monoclinic hafnium(IV) oxide (P2_1/c, no. 14), Cu-La pair (Cu_i–La_Hf), charge +1, spin 1/2, about C1 symmetry, nucleus: Hf with 7 O at 2.06 to 2.21 Å and 1 Cu at 2.56 Å, 2.56 Å from the atom with the most spin; HSE06 hybrid DFT (remark: hardly checked against measurements for such a metal; the isotropic part lacks core polarization); isotropic component of the ¹⁷⁷Hf hyperfine tensor -5.43 MHz; ¹⁷⁷Hf anisotropic hyperfine parameter b (A∥ = a + 2b) -0.30 MHz